{"compound": "monoclinic HfO2", "system": "O self-interstitial, overall spin moment 1 μB when the defect charge is -1, 0 μB when it is -2", "method": "DD-r2SCAN", "remark": "one charge is never the lowest (negative U); the host also self-traps holes; such barriers missed their lab check, and real ones can be far lower", "ΔEb for h⁺ capture (Marcus), initial charge state -2 [eV]": 0.09}